Relaxed structures from a DFT study of one N2 molecule in amorphous ZrSiO4

They can include metastable forms, forms that only their symmetry keeps from distorting, and reference structures, such as a clean host or a free molecule. Many lattices were held, and may come from another functional. Learned potentials proposed many of the starting structures, and made any amorphous part.

A cell of the film with one added N2 (2 N, 72 O, 18 Si and 18 Zr atoms), relaxed in r2SCAN+rVV10:
110
Lattice="11.0825 0.2648 -0.0684 0.2659 10.9718 -0.0419 -0.0773 -0.031 11.6373" pbc="T T T"
Zr 0.284 10.777 0.012
O 0.792 8.094 0.352
O 4.611 3.548 0.772
O 9.799 4.025 0.802
O 1.272 5.118 0.816
Si 6.351 6.357 1.025
O 6.346 8.037 1.2
O 2.245 10.021 1.171
O 9.867 10.7 1.303
O 4.308 0.477 1.448
O 0.644 1.55 1.355
O 7.762 5.698 1.364
Zr 3.197 4.747 1.546
O 2.967 7.354 1.513
O 7.443 3.079 1.634
Si 1.779 8.465 1.567
Zr 5.749 2.004 1.651
Si 8.51 4.283 1.744
O 5.176 5.89 2.078
Si 3.42 10.688 2.139
O 2.326 3.193 2.445
Si 8.928 11.07 2.535
O 7.028 0.271 2.563
Si 1.399 1.93 2.781
O 0.978 8.691 2.929
O 3.734 9.341 3.05
Zr 4.344 7.375 3.222
O 2.345 0.647 3.274
O 9.237 1.441 3.267
O 9.063 4.587 3.254
O 5.117 2.625 3.396
O 2.997 5.697 3.484
O 0.541 4.888 3.732
O 9.831 7.196 3.666
O 8.961 9.839 3.688
O 0.426 2.139 4.05
Si 10.081 5.619 3.955
O 6.044 8.186 4.278
Zr 10.786 8.835 4.329
O 5.137 10.891 4.306
Si 1.748 5.592 4.54
Zr 6.982 10.154 4.463
Si 10.183 1.654 4.551
O 1.028 7.002 5.042
O 3.627 7.669 5.122
O 10.86 11.135 5.087
Zr 4.892 1.821 5.156
Zr 3.539 9.826 5.188
O 6.869 1.04 5.473
O 9.977 5.429 5.566
O 9.428 2.436 5.717
O 5.174 5.451 5.675
O 1.656 9.327 5.728
O 3.098 2.839 5.925
O 2.313 5.242 6.022
Zr 5.611 7.264 6.192
O 8.086 7.092 6.42
O 10.11 8.9 6.417
O 3.574 0.541 6.46
O 7.645 4.53 6.468
O 7.403 9.481 6.452
Si 8.787 5.602 6.604
O 4.784 9.169 6.617
Zr 7.698 2.568 6.713
O 5.604 2.95 6.7
Zr 2.036 7.331 6.82
Zr 4.089 4.437 6.991
Si 8.626 8.567 6.985
Si 2.704 1.764 7.138
Zr 0.376 10.506 7.108
O 1.215 1.174 7.304
O 3.744 6.636 7.629
O 9.452 5.598 8.072
O 1.557 9.036 8.149
O 0.901 6.345 8.198
O 6.031 7.472 8.183
O 9.739 0.392 8.281
O 3.3 2.557 8.426
Zr 5.677 9.533 8.401
O 8.618 2.65 8.471
O 8.623 8.627 8.594
O 6.397 0.212 8.921
Si 10.714 6.022 8.912
O 4.749 4.672 8.961
O 3.871 10.049 8.979
Si 9.29 1.508 9.386
Si 2.497 9.374 9.466
Zr 4.637 6.644 9.683
O 0.265 4.714 10.047
O 10.369 7.25 9.981
O 2.828 7.86 10.084
Si 9.347 8.552 10.058
N 7.371 4.152 10.213
N 8.191 4.899 10.285
O 5.575 8.57 10.332
O 1.67 10.408 10.341
Si 6.635 0.701 10.443
O 10.568 1.838 10.409
Zr 4.025 3.259 10.354
O 10.151 9.871 10.395
O 8.177 1.16 10.527
O 5.56 1.822 10.896
O 3.244 5.426 10.937
Zr 1.424 6.427 10.995
O 2.259 2.889 11.079
O 8.149 8.242 11.095
O 5.821 6.054 11.159
Si 6.69 8.849 11.481
O 6.785 10.468 11.521
Zr 0.344 3.239 11.606

A cell of the film with one added N2 (2 N, 72 O, 18 Si and 18 Zr atoms), relaxed in r2SCAN+rVV10:
110
Lattice="11.0825 0.2648 -0.0684 0.2659 10.9718 -0.0419 -0.0773 -0.031 11.6373" pbc="T T T"
Zr 0.279 10.837 -0.017
O 0.69 8.294 0.398
O 4.702 3.492 0.758
O 9.771 4.11 0.753
O 1.233 5.141 0.922
Si 6.332 6.284 0.901
O 6.295 7.965 1.108
O 2.22 10.163 1.156
O 9.877 10.749 1.272
O 4.311 0.539 1.429
O 0.627 1.646 1.377
O 7.73 5.693 1.377
Zr 3.214 4.629 1.472
O 2.841 7.483 1.452
Si 1.711 8.64 1.593
Zr 5.808 1.999 1.682
O 7.498 3.064 1.658
Si 8.513 4.307 1.752
O 5.102 5.873 1.92
Si 3.425 10.762 2.129
O 7.053 0.266 2.546
Si 8.957 11.077 2.525
O 2.377 3.18 2.554
Si 1.388 1.953 2.822
O 0.952 8.871 2.971
O 3.732 9.372 2.976
Zr 4.324 7.393 3.074
O 2.344 0.663 3.303
O 9.25 1.433 3.289
O 9.067 4.597 3.267
O 2.98 5.73 3.34
O 5.167 2.611 3.433
O 0.519 4.868 3.745
O 9.818 7.186 3.729
O 8.983 9.834 3.66
Si 10.073 5.607 4.021
O 0.419 2.138 4.1
O 6.078 8.187 4.179
O 5.153 10.873 4.259
Si 1.773 5.607 4.436
Zr 10.776 8.835 4.357
Zr 6.985 10.141 4.415
Si 10.173 1.65 4.589
O 1.065 7.011 4.955
O 3.663 7.641 4.989
Zr 3.529 9.784 5.131
O 10.856 11.138 5.133
Zr 4.942 1.788 5.189
O 6.874 1.006 5.505
O 9.979 5.413 5.641
O 9.395 2.434 5.74
O 5.197 5.438 5.683
O 1.666 9.299 5.733
O 2.39 5.231 5.883
Zr 5.679 7.269 6.085
O 3.138 2.728 6.163
O 8.097 7.069 6.438
O 10.055 8.936 6.414
O 7.322 9.412 6.423
O 3.758 0.423 6.47
O 7.662 4.518 6.527
O 4.708 9.044 6.579
O 5.629 2.95 6.727
Si 8.8 5.587 6.706
Zr 7.696 2.561 6.789
Zr 2.032 7.306 6.77
Zr 4.087 4.451 6.963
Si 8.585 8.56 6.981
Zr 0.336 10.46 7.148
Si 2.88 1.528 7.296
O 1.394 0.913 7.376
N 0.242 3.306 7.647
O 3.648 6.537 7.688
N 1.252 3.736 7.829
O 0.699 6.389 7.923
O 5.978 7.429 8.11
O 9.712 0.579 8.222
O 9.374 5.635 8.227
O 1.487 8.973 8.153
Zr 5.642 9.48 8.347
O 8.478 2.773 8.617
O 8.591 8.668 8.585
O 3.455 2.083 8.694
O 6.407 0.133 8.924
Si 10.716 6.144 8.924
O 3.834 9.979 8.922
O 4.613 4.564 8.992
Si 9.26 1.609 9.411
Si 2.448 9.354 9.438
Zr 4.58 6.588 9.681
O 10.442 7.4 9.961
Si 9.353 8.64 10.036
O 0.351 4.918 10.099
O 2.772 7.861 10.091
O 5.574 8.513 10.275
O 10.131 9.984 10.319
O 1.653 10.433 10.297
Si 6.67 0.636 10.436
O 10.568 1.941 10.399
Zr 4.082 3.104 10.358
O 8.205 1.107 10.547
O 5.652 1.798 10.899
O 5.949 5.934 11.004
O 3.264 5.571 11.078
O 8.179 8.263 11.081
O 2.31 3.057 11.247
Zr 1.432 6.542 11.206
Si 6.683 8.805 11.428
O 6.761 10.418 11.516
Zr 0.327 3.334 11.62

A cell of the film with one added N2 (2 N, 72 O, 18 Si and 18 Zr atoms), relaxed in r2SCAN+rVV10:
110
Lattice="11.0825 0.2648 -0.0684 0.2659 10.9718 -0.0419 -0.0773 -0.031 11.6373" pbc="T T T"
Zr 0.417 3.317 -0.005
Zr 0.297 10.774 -0.005
O 0.764 8.476 0.38
O 9.773 4.11 0.725
O 4.747 3.528 0.758
Si 6.276 6.234 0.849
O 1.237 5.078 0.988
O 6.308 7.907 1.007
N 10.045 7.085 1.064
O 2.284 10.24 1.171
O 7.637 5.576 1.341
O 9.851 10.835 1.256
O 0.634 1.667 1.419
O 4.317 0.612 1.46
Zr 3.218 4.596 1.511
O 2.784 7.488 1.503
N 9.282 7.775 1.484
Si 1.765 8.736 1.625
Zr 5.799 2.053 1.748
O 7.561 2.982 1.676
Si 8.522 4.264 1.739
O 5.055 5.895 1.9
Si 3.463 10.82 2.191
O 7.026 0.316 2.548
Si 8.928 11.127 2.514
O 2.402 3.172 2.643
Si 1.377 1.964 2.87
O 0.916 8.954 2.957
O 3.704 9.38 2.986
Zr 4.332 7.406 3.11
O 9.094 4.608 3.24
O 9.222 1.449 3.34
O 2.326 0.676 3.357
O 3.027 5.742 3.387
O 5.181 2.74 3.488
O 8.955 9.855 3.603
O 0.548 4.928 3.759
O 9.762 7.137 3.954
O 6.127 8.203 3.964
O 0.393 2.148 4.141
Si 10.089 5.547 4.092
O 5.085 11.025 4.146
Zr 10.701 8.866 4.301
Si 1.795 5.679 4.449
Zr 6.921 10.199 4.393
Si 10.168 1.62 4.627
O 1.148 7.13 4.89
O 3.807 7.746 5.099
Zr 3.613 9.841 5.142
O 10.865 11.082 5.111
Zr 4.871 1.873 5.221
O 6.775 1.003 5.561
O 10.056 5.209 5.687
O 5.291 5.602 5.705
O 9.395 2.331 5.828
O 2.397 5.322 5.908
Zr 6.014 7.385 5.94
O 1.844 9.397 5.936
O 7.72 9.278 6.08
O 5.288 9.397 6.234
O 3.105 2.881 6.3
O 10.334 8.802 6.372
O 3.638 0.526 6.465
O 7.689 4.455 6.537
O 8.269 6.945 6.481
O 5.609 3.017 6.736
Zr 7.658 2.509 6.824
Si 8.896 5.433 6.766
Zr 1.944 7.357 6.806
Zr 4.124 4.62 6.949
Si 8.835 8.457 6.863
Zr 0.359 10.507 7.154
Si 2.782 1.631 7.34
O 1.262 1.103 7.398
O 3.511 6.581 7.815
O 0.649 6.278 7.859
O 5.936 7.541 7.943
O 9.698 0.507 8.258
O 9.428 5.438 8.299
O 1.176 8.902 8.27
Zr 5.502 9.497 8.263
O 8.769 8.675 8.437
O 8.449 2.699 8.645
O 3.599 9.701 8.58
O 3.389 1.978 8.792
Si 10.765 6.043 8.94
O 6.594 11.027 8.908
O 4.498 4.549 9.004
Si 9.243 1.541 9.44
Si 2.278 9.284 9.42
Zr 4.405 6.582 9.74
Si 9.371 8.6 9.937
O 10.447 7.328 9.963
O 0.443 4.866 10.116
O 2.625 7.847 10.148
O 5.412 8.505 10.219
O 1.703 10.493 10.272
O 10.543 1.892 10.429
Zr 4.08 3.048 10.368
O 10.128 9.919 10.362
Si 6.633 0.574 10.457
O 8.173 1.015 10.546
O 8.056 8.22 10.799
O 5.645 1.764 10.909
O 5.882 5.901 10.949
O 3.2 5.629 11.148
O 2.352 3.052 11.342
Zr 1.35 6.555 11.34
Si 6.604 8.744 11.309
O 6.702 10.342 11.509

A cell of the film with one added N2 (2 N, 72 O, 18 Si and 18 Zr atoms), relaxed in r2SCAN+rVV10:
110
Lattice="11.0825 0.2648 -0.0684 0.2659 10.9718 -0.0419 -0.0773 -0.031 11.6373" pbc="T T T"
O 6.922 10.469 -0.074
Zr 0.566 3.276 0.054
O 0.669 8.294 0.464
O 9.846 4.136 0.611
O 4.54 3.449 0.689
O 1.257 5.211 0.923
Si 6.378 6.378 0.947
O 6.368 8.049 1.141
O 2.29 10.15 1.123
O 9.825 10.677 1.238
O 0.412 1.424 1.299
O 4.37 0.55 1.41
Zr 3.274 4.805 1.409
O 7.773 5.721 1.354
Zr 5.866 2.036 1.55
O 7.559 3.092 1.47
O 2.92 7.539 1.54
Si 8.594 4.32 1.61
Si 1.759 8.659 1.604
O 1.929 3.172 1.934
O 5.142 5.959 1.972
Si 3.46 10.796 2.101
O 7.044 0.294 2.515
Si 8.936 11.077 2.481
Si 1.233 1.894 2.637
O 1.022 8.932 2.998
O 9.211 4.539 3.124
O 3.716 9.467 3.073
O 2.351 0.8 3.165
Zr 4.334 7.489 3.175
O 9.225 1.42 3.28
O 5.539 2.669 3.391
O 3.012 5.862 3.44
O 9.894 7.128 3.629
O 8.963 9.823 3.602
N 3.427 3.496 3.829
O 0.649 4.918 3.819
O 0.386 2.16 3.988
Si 10.149 5.551 3.951
O 6.097 8.241 4.073
Zr 10.721 8.823 4.244
O 5.166 11.017 4.18
Zr 6.968 10.132 4.345
Si 10.181 1.638 4.555
Si 1.814 5.754 4.552
N 3.13 3.239 4.881
O 1.125 7.151 5.041
Zr 5.18 1.833 5.128
O 10.911 11.129 5.064
O 3.801 7.844 5.222
Zr 3.569 9.988 5.199
O 6.959 0.986 5.542
O 9.981 5.351 5.557
O 9.47 2.383 5.781
O 5.329 5.682 5.948
O 2.455 5.328 5.978
O 1.814 9.441 5.975
Zr 5.837 7.538 6.137
O 7.579 9.283 6.123
O 3.462 0.936 6.222
O 10.189 8.848 6.276
O 7.699 4.394 6.444
O 5.146 9.644 6.419
O 8.132 6.958 6.451
Si 8.83 5.47 6.654
O 5.568 2.954 6.761
Si 8.733 8.459 6.85
Zr 7.767 2.496 6.855
Zr 2.015 7.437 6.923
Zr 0.275 10.493 7.134
Zr 4.13 4.62 7.17
O 1.367 0.837 7.71
Si 2.883 1.398 7.708
O 3.001 3.004 7.949
O 0.683 6.296 7.891
O 3.526 6.499 7.938
O 5.809 7.783 8.129
O 9.611 0.612 8.185
O 9.416 5.445 8.165
O 0.916 8.86 8.305
O 3.334 9.325 8.325
O 8.75 8.586 8.426
Zr 5.29 9.77 8.447
O 8.497 2.824 8.678
O 3.905 0.898 8.903
Si 10.732 5.99 8.886
O 6.808 10.987 8.943
O 4.706 4.583 9.159
Si 9.315 1.648 9.424
Si 2.11 9.213 9.378
Zr 4.464 6.684 9.815
Si 9.307 8.531 9.936
O 10.353 7.232 9.971
Zr 4.063 2.821 10.089
O 0.407 4.819 10.069
O 2.546 7.829 10.15
O 10.095 9.852 10.302
O 1.689 10.429 10.287
O 10.647 1.898 10.357
O 5.307 8.716 10.395
Si 6.793 0.612 10.46
O 8.314 1.104 10.591
O 2.292 2.849 10.822
O 8.008 8.219 10.845
O 5.768 1.8 10.872
O 5.932 6.106 11.048
O 3.215 5.688 11.182
Zr 1.253 6.532 11.177
Si 6.607 8.848 11.393
Zr 11.215 10.994 11.492

A cell of the film (72 O, 18 Si and 18 Zr atoms), relaxed in r2SCAN+rVV10:
108
Lattice="11.0825 0.2648 -0.0684 0.2659 10.9718 -0.0419 -0.0773 -0.031 11.6373" pbc="T T T"
Zr 11.343 11.1 -0.095
O 6.829 10.439 -0.042
O 9.757 4.069 0.533
O 4.582 3.458 0.561
O 0.556 8.1 0.672
O 1.301 4.884 0.943
Si 6.357 6.35 0.897
O 6.326 8.013 1.116
O 2.148 10.086 1.165
O 4.227 0.587 1.341
O 0.684 1.68 1.346
O 7.767 5.709 1.279
O 9.94 10.831 1.326
Zr 5.773 2.046 1.52
O 7.483 3.091 1.524
Zr 3.33 4.665 1.534
Si 8.552 4.302 1.585
O 2.856 7.451 1.555
Si 1.7 8.571 1.703
O 5.164 5.91 1.953
Si 3.391 10.754 2.064
O 7.059 0.328 2.515
Si 8.956 11.15 2.531
O 2.486 3.159 2.589
Si 1.423 1.985 2.804
O 3.78 9.417 2.955
O 9.209 4.57 3.074
Zr 4.354 7.44 3.155
O 1.147 8.86 3.175
O 2.304 0.632 3.261
O 9.2 1.508 3.332
O 5.198 2.794 3.267
O 3.111 5.766 3.467
O 9.941 7.136 3.628
O 8.994 9.862 3.615
O 0.645 4.893 3.755
Si 10.168 5.545 3.926
O 0.422 2.176 4.064
O 6.117 8.288 4.057
O 5.132 11.049 4.119
Zr 10.719 8.805 4.288
Zr 6.946 10.192 4.341
Si 10.193 1.679 4.586
Si 1.909 5.504 4.565
Zr 5.013 1.917 4.998
Zr 3.497 10.016 5.069
O 10.89 11.15 5.064
O 1.267 6.91 5.175
O 3.794 7.893 5.151
O 6.857 1.107 5.425
O 9.946 5.355 5.528
O 9.456 2.386 5.827
O 2.584 4.655 5.759
O 5.31 5.746 5.907
O 1.768 9.445 5.953
O 3.331 1.064 6.08
Zr 5.797 7.592 6.099
O 7.56 9.37 6.154
O 10.174 8.852 6.278
O 5.027 9.725 6.385
O 7.668 4.459 6.459
O 8.129 7.016 6.469
O 5.492 3 6.642
Si 8.822 5.52 6.652
Zr 7.68 2.545 6.771
Si 8.704 8.52 6.88
Zr 1.975 7.546 6.986
Zr 4.127 4.606 7.102
Zr 0.249 10.528 7.12
Si 2.852 1.414 7.636
O 1.333 0.864 7.7
O 0.672 6.31 7.862
O 3.442 6.458 7.855
O 3.01 2.985 8.016
O 5.751 7.806 8.077
O 9.574 0.502 8.222
O 9.424 5.47 8.162
O 0.826 8.901 8.327
O 3.243 9.18 8.345
Zr 5.193 9.766 8.42
O 8.797 8.653 8.455
O 8.405 2.714 8.628
O 3.881 0.806 8.771
Si 10.731 6.053 8.884
O 6.762 10.886 8.964
O 4.657 4.583 9.157
Si 9.21 1.554 9.408
Si 2.026 9.168 9.419
Zr 4.37 6.615 9.81
O 10.357 7.252 9.997
Si 9.323 8.562 9.98
Zr 4.012 2.809 10.06
O 0.396 4.843 10.057
O 2.377 7.75 10.168
O 10.56 1.843 10.344
O 1.712 10.415 10.328
O 5.235 8.682 10.379
O 10.15 9.842 10.439
Si 6.713 0.549 10.465
O 8.235 1.045 10.602
O 5.692 1.747 10.831
O 2.251 2.76 10.842
O 7.982 8.254 10.834
O 5.898 6.107 10.997
O 3.189 5.663 11.219
Zr 1.261 6.435 11.344
Si 6.542 8.818 11.366
Zr 0.377 3.233 11.501

A cell of the film with one added N2 (2 N, 72 O, 18 Si and 18 Zr atoms), relaxed in r2SCAN+rVV10:
110
Lattice="11.027 0.1144 0.3811 0.112 11.259 0.0168 0.3667 0.0094 11.611" pbc="T T T"
Zr 6.853 9.53 0.319
Zr 1.809 8.158 0.525
O 3.099 1.871 0.849
Si 8.853 4.543 0.754
Zr 9.826 7.772 0.82
O 6.31 1.718 0.923
Zr 10.132 1.754 1.016
O 2.22 4.181 1.013
O 3.67 7.16 1.071
O 4.963 9.994 1.119
O 7.419 4.867 1.415
Zr 3.413 11.046 1.446
O 0.628 6.529 1.475
O 7.919 8.361 1.571
O 10.06 3.924 1.749
O 0.112 0.29 1.803
O 11.11 9.066 1.978
O 7.198 10.704 2.09
Si 7.037 1.052 2.176
O 2.672 9.366 2.221
Zr 0.593 4.817 2.376
O 8.576 1.562 2.485
O 5.133 4.285 2.465
Zr 3.464 3.254 2.614
Si 6.408 5.29 2.612
O 5.889 6.828 2.673
Zr 4.33 8.162 2.815
O 4.064 1.115 2.938
Si 10.965 10.281 3.024
O 1.346 2.837 3.074
O 2.493 5.039 3.44
O 9.389 10.226 3.486
O 8.932 7.29 3.612
Zr 7.649 8.945 3.625
O 6.503 1.413 3.722
O 7.367 5.079 3.944
O 5.48 9.4 3.852
O 0.753 10.037 4.054
Si 4.948 1.386 4.282
O 10.121 5.05 4.315
O 3.287 7.434 4.289
Si 8.69 5.918 4.411
Zr 8.719 0.721 4.534
Si 0.901 2.197 4.528
O 10.482 1.622 4.686
O 4.439 2.882 4.669
Si 2.763 5.984 4.744
O 2.157 1.262 4.951
O 7.454 10.482 5.198
O 1.264 6.151 5.407
O 6.957 7.997 5.361
O 4.72 0.39 5.503
O 0.774 3.371 5.645
Si 0.283 9.983 5.623
O 3.837 5.328 5.731
O 8.647 6.025 6.045
Zr 5.675 9.625 5.957
O 9.8 10.667 6.067
O 0.318 8.471 6.156
O 8.146 1.478 6.282
Zr 10.42 4.84 6.523
Zr 2.804 0.37 6.599
O 1.131 10.904 6.622
Zr 4.655 3.816 6.659
Si 0.945 7.12 6.743
O 3.699 9.784 6.683
O 6.566 3.396 6.88
Zr 7.379 7.263 7.279
Si 7.915 2.663 7.371
O 5.475 8.084 7.434
O 9.171 3.653 7.455
O 2.322 7.21 7.524
O 3.588 2.231 7.564
Zr 8.442 10.868 7.582
O 6.324 10.895 7.708
O 10.809 6.329 7.783
O 8.216 8.898 7.83
O 4.745 4.693 8.418
Zr 3.62 8.455 8.388
O 7.883 1.662 8.674
O 6.991 5.999 8.787
O 1.992 9.55 8.908
N 0.833 4.378 9.001
O 9.821 10.883 8.97
O 2.501 0.745 9.203
Si 3.644 1.918 9.174
Si 5.776 11.004 9.247
O 5.101 1.29 9.545
Si 5.93 5.007 9.494
O 4.619 9.97 9.459
N 1.188 5.031 9.828
O 6.642 3.662 10.037
Si 1.974 10.68 10.006
O 3.289 3.12 10.166
O 7.027 10.976 10.311
O 3.571 7.654 10.354
Si 9.977 10.749 10.539
O 0.477 11.038 10.551
Zr 7.479 2.044 10.673
O 5.235 5.623 10.831
O 0.725 7.988 10.872
Si 4.839 7.116 11.242
O 6.175 8.023 11.201
O 9.339 9.397 11.174
O 9.156 0.727 11.375
O 1.078 2.362 11.36
O 9.064 3.205 11.447
O 2.703 10.309 11.422
Si 2.549 2.926 11.603
O 9.746 5.949 11.779

A cell of the film with one added N2 (2 N, 72 O, 18 Si and 18 Zr atoms), relaxed in r2SCAN+rVV10:
110
Lattice="11.027 0.1144 0.3811 0.112 11.259 0.0168 0.3667 0.0094 11.611" pbc="T T T"
Zr 6.854 9.539 0.308
Zr 1.812 8.157 0.528
O 3.136 1.892 0.815
Si 8.858 4.541 0.776
Zr 9.826 7.768 0.816
O 6.311 1.726 0.923
Zr 10.134 1.74 1.048
O 2.24 4.202 1
O 3.683 7.164 1.073
O 4.961 9.996 1.114
O 7.433 4.885 1.446
Zr 3.415 11.056 1.432
O 0.643 6.523 1.474
O 7.915 8.367 1.554
O 0.117 0.268 1.827
O 10.057 3.913 1.771
O 11.109 9.053 1.977
O 7.191 10.706 2.088
Si 7.029 1.054 2.178
O 2.67 9.38 2.22
Zr 0.6 4.813 2.372
O 8.57 1.556 2.494
O 5.145 4.319 2.491
Zr 3.482 3.27 2.6
Si 6.424 5.319 2.642
O 5.911 6.861 2.692
Zr 4.325 8.177 2.814
O 4.061 1.123 2.925
O 1.36 2.815 3.035
Si 10.965 10.253 3.041
O 2.486 5.03 3.448
O 9.384 10.212 3.484
O 8.944 7.309 3.59
Zr 7.634 8.94 3.612
O 6.492 1.417 3.721
O 5.467 9.412 3.856
O 7.381 5.114 3.979
O 0.736 9.966 4.078
Si 4.935 1.389 4.276
O 10.137 5.073 4.305
O 3.275 7.435 4.274
Si 8.716 5.952 4.416
Zr 8.717 0.703 4.53
Si 0.904 2.178 4.487
O 10.482 1.603 4.667
O 4.415 2.883 4.658
Si 2.758 5.988 4.742
O 2.144 1.229 4.926
O 7.447 10.477 5.184
O 1.264 6.158 5.416
O 6.955 7.996 5.357
O 4.711 0.394 5.498
O 0.781 3.366 5.586
O 3.841 5.339 5.724
O 8.716 6.096 6.048
Zr 5.677 9.632 5.956
Si 11.295 10.05 6.031
O 9.792 10.644 6.076
O 0.289 8.436 6.231
O 8.137 1.455 6.277
Zr 10.451 4.844 6.506
Zr 2.791 0.359 6.583
O 1.125 10.878 6.624
Zr 4.626 3.813 6.654
O 3.703 9.786 6.684
Si 0.968 7.09 6.79
O 6.528 3.362 6.851
Si 7.892 2.66 7.338
Zr 7.385 7.271 7.275
O 9.123 3.678 7.352
O 5.485 8.097 7.437
O 3.546 2.23 7.548
O 2.371 7.209 7.515
Zr 8.442 10.873 7.593
O 6.322 10.914 7.707
O 8.209 8.905 7.845
O 10.899 6.234 7.856
O 4.748 4.673 8.419
Zr 3.637 8.464 8.396
N 0.54 3.288 8.46
O 7.899 1.693 8.666
O 6.989 5.99 8.767
O 1.995 9.541 8.909
O 9.821 10.888 8.977
O 2.496 0.737 9.208
Si 3.616 1.93 9.16
Si 5.769 11.035 9.243
N 11.063 2.501 9.253
O 5.081 1.319 9.528
Si 5.933 5.004 9.489
O 4.624 9.99 9.466
O 6.647 3.668 10.047
Si 1.975 10.67 10.007
O 3.216 3.145 10.125
O 7.022 11.009 10.307
O 3.576 7.661 10.359
Si 9.981 10.751 10.545
O 0.482 11.025 10.563
Zr 7.491 2.051 10.675
O 5.239 5.63 10.822
O 0.731 7.976 10.874
Si 4.846 7.122 11.241
O 6.181 8.031 11.191
O 9.341 9.395 11.166
O 9.161 0.724 11.389
O 1.082 2.364 11.417
O 2.705 10.303 11.421
O 9.06 3.203 11.472
Si 2.555 2.942 11.598
O 9.765 5.935 11.789

A cell of the film with one added N2 (2 N, 72 O, 18 Si and 18 Zr atoms), relaxed in r2SCAN+rVV10:
110
Lattice="11.027 0.1144 0.3811 0.112 11.259 0.0168 0.3667 0.0094 11.611" pbc="T T T"
Zr 6.911 9.533 0.359
Zr 1.867 8.165 0.564
Si 8.906 4.55 0.791
Zr 9.885 7.778 0.847
O 3.162 1.883 0.885
O 6.363 1.725 0.962
O 2.273 4.191 1.05
Zr 10.188 1.761 1.05
O 3.727 7.168 1.11
O 5.019 9.985 1.168
O 7.474 4.873 1.456
O 0.683 6.537 1.512
Zr 3.474 11.053 1.479
O 7.982 8.368 1.608
O 0.165 0.298 1.836
O 10.116 3.932 1.784
O 11.165 9.075 2.009
O 7.254 10.711 2.126
Si 7.093 1.059 2.213
O 2.726 9.379 2.257
Zr 0.647 4.824 2.414
O 8.632 1.57 2.52
O 5.187 4.298 2.505
Zr 3.521 3.262 2.651
Si 6.464 5.301 2.653
O 5.949 6.84 2.712
Zr 4.389 8.176 2.849
O 4.121 1.119 2.976
O 1.403 2.842 3.108
Si 11.02 10.289 3.057
O 2.547 5.045 3.48
O 9.446 10.233 3.522
O 8.985 7.297 3.661
Zr 7.708 8.949 3.666
O 6.56 1.417 3.76
O 5.539 9.408 3.894
O 7.422 5.086 3.985
O 0.812 10.052 4.086
Si 5.004 1.392 4.319
O 3.34 7.444 4.32
O 10.178 5.058 4.359
Si 8.745 5.923 4.456
Zr 8.776 0.73 4.569
Si 0.958 2.206 4.563
O 10.54 1.629 4.721
O 4.497 2.889 4.704
Si 2.821 5.994 4.78
O 2.216 1.275 4.992
O 7.514 10.489 5.241
O 7.015 8.004 5.406
O 4.777 0.398 5.543
O 1.325 6.157 5.452
O 0.829 3.382 5.676
Si 0.344 9.998 5.655
O 3.901 5.341 5.764
Zr 5.733 9.632 5.996
O 8.7 6.027 6.089
O 9.859 10.677 6.101
O 0.389 8.487 6.185
O 8.204 1.488 6.318
Zr 2.862 0.38 6.64
Zr 10.48 4.849 6.57
Zr 4.715 3.827 6.693
O 3.756 9.793 6.722
O 1.187 10.92 6.659
Si 1.004 7.135 6.782
O 6.624 3.405 6.916
Zr 7.439 7.272 7.324
Si 7.971 2.67 7.409
O 9.226 3.661 7.495
O 5.533 8.093 7.477
O 3.646 2.244 7.602
O 2.378 7.218 7.569
Zr 8.499 10.876 7.613
O 6.381 10.902 7.749
O 10.854 6.359 7.816
O 8.277 8.907 7.871
Zr 3.678 8.463 8.428
O 4.805 4.704 8.454
O 7.937 1.669 8.711
O 7.051 6.008 8.831
N 0.771 4.258 8.878
O 2.05 9.562 8.945
O 9.877 10.895 9.004
O 2.556 0.758 9.238
Si 3.701 1.93 9.211
Si 5.832 11.013 9.287
Si 5.987 5.015 9.532
O 4.675 9.98 9.501
O 5.156 1.299 9.585
N 1.074 4.798 9.801
Si 2.031 10.692 10.042
O 6.696 3.669 10.075
O 3.34 3.134 10.201
O 3.629 7.662 10.394
O 7.079 10.985 10.356
Si 10.032 10.758 10.572
O 0.532 11.047 10.586
Zr 7.53 2.05 10.711
O 5.291 5.629 10.87
O 0.789 7.985 10.904
O 6.234 8.028 11.239
O 9.398 9.403 11.206
Si 4.897 7.123 11.281
O 9.21 0.734 11.41
O 1.139 2.361 11.4
O 9.118 3.212 11.484
O 2.76 10.321 11.458
Si 2.607 2.936 11.64
O 9.796 5.955 11.813
